1. Ca2TaWO6 (No. 11): r2SCAN+U atomic volume 12.3 Å3/atom
2. Hf2MnFe (Fm-3m): r2SCAN + spin-orbit coupling spin magnetisation 0.66 T
3. Rb3(O2)F2 (No. 71): r²SCAN zz component of the O electric-field-gradient tensor in its principal axis system -25.0 ×10²¹ V/m², EFG asymmetry (O) 0.84, O quadrupolar coupling magnitude 15.5 MHz, highest NQR transition frequency for O 4.20 MHz, zz component of the F electric-field-gradient tensor in its principal axis system -0.10 ×10²¹ V/m², EFG asymmetry (F) 0.66
4. TiCrSi (No. 62): r²SCAN (remark: With all its spins parallel, the crystal lies 31 meV per spin above this order in r2SCAN, which is far less than in the model. So its spins don't follow the model, and none of these values can be relied on) mean Cr spin magnetic moment including the spin polarization it induces 1.53 μ_B
5. Tl3Cr2USe6 (No. 12): r2SCAN+rVV10 average QTAIM charge of Tl 0.52 e, average QTAIM charge of Cr 1.21 e, average QTAIM charge of U 1.92 e, average QTAIM charge of Se -0.98 e
6. Y2CoPdAl4 (No. 38): r²SCAN average QTAIM charge of Y 1.62 e, average QTAIM charge of Co -3.31 e, average QTAIM charge of Pd -3.27 e, average QTAIM charge of Al 0.84 e
7. HgCdI4 (P-4m2): r2SCAN+rVV10 shifted to the HSE06 gap long-wavelength index of refraction 2.20, ion-clamped dielectric constant 4.84, optical constant n at 589 nm 2.36, static electronic birefringence 0.048, birefringence at 589 nm 0.035, absorption threshold for vertical transitions at α = 1 μm⁻¹ 2.52 eV
8. C9H9N3O6RbS2V (No. 2): r2SCAN+rVV10 elastic constant C11 23.5 GPa, elastic constant C12 13.1 GPa, elastic constant C13 13.8 GPa, elastic constant C22 25.8 GPa, elastic constant C23 11.8 GPa, elastic constant C33 38.4 GPa